First-principles data

Pd8GeAs2 (space group C2/m, no. 12) by r²SCAN → incompressibility 158 GPa
LiNbWO6 (space group P-421m) by r²SCAN → incompressibility 117 GPa
La6AsS5 (space group C2/m, no. 12) by r2SCAN+rVV10 → incompressibility 84 GPa
Al2Co2Fe2TiHf (space group P-4m2, no. 115) by r²SCAN → incompressibility 199 GPa
Zn5Ir2 (space group C2/c, no. 15) by r²SCAN → incompressibility 126 GPa
Tl2Ta2HP7O24 (space group P2_1/m, no. 11) by r²SCAN → incompressibility 33 GPa
Al3Mg9Sr (space group C2/m, no. 12) by r²SCAN → incompressibility 44 GPa
CrY6Ge2S14 (space group P1, no. 1) by r²SCAN → incompressibility 64 GPa
TiRhIn5 (space group P4/mmm) by r²SCAN → incompressibility 88 GPa
SnIn4Ca3 (space group Cmcm, no. 63) by r²SCAN → incompressibility 42 GPa
ScYSi (space group I4/mmm, no. 139) by r²SCAN → incompressibility 77 GPa
Cu2Mg2Ba (space group C2/m, no. 12) by r²SCAN → incompressibility 34 GPa